First-principles data

## clean Si(001)-2×1, band of the symmetric Si-H stretch of SiH2 bonded to C and Si (one mode per cell) at the reacting site after the step Si2H6(g) → Si2H5* + H* (at the two atoms of one dimer (bare Si and bare C)), 2.4 nm² cell
r²SCAN+rVV10 results
remark: the product may have lower forms
harmonic wavenumber: 2173 cm-1
anharmonic wavenumber (Morse estimate): 2094 cm-1
harmonic wavenumber with D in place of H: 1557 cm-1

## HfO₂(1̄11) (monoclinic, clean surface), C atom (in C4H12NSi; bonded to 3 H and N; one of 2 alike) of reacted SiMe2(NMe2)2 (split into C4H12NSi (on Hf and O) and C2H6N (on Hf)), surface coverage 0.76 nm⁻²
PBEsol ΔSCF on r²SCAN+rVV10 geometries results
remark: not checked against measurements; other products may be lower
core-level C 1s binding-energy shift (relative to C bonded to 3 H and N in gaseous SiMe2(NMe2)2): 0.25 eV

## the gas-phase dissociative electron attachment e⁻ + CuCl(NCMe) → Cu(NCMe)⁻ (as loosely held pieces) + Cl, NCMe: acetonitrile
B2GP-PLYP-D3(BJ)//ωB97X-D3(BJ) results
remark: not checked against measurements
thermochemical threshold energy at 0 K: 4.01 eV

## F on O's site in amorphous InGaZnO4 of low density (5.53 g/cm³), at an O site originally bonded to Ga at 1.91 Å, Zn at 2.01 Å, Zn at 2.03 Å, Zn at 2.19 Å
HSE06 (relaxed in HSE06) results
remark: a learned potential made the glass; not checked against measurements; one site in one model
transition level below conduction band (+1/-1): -0.43 eV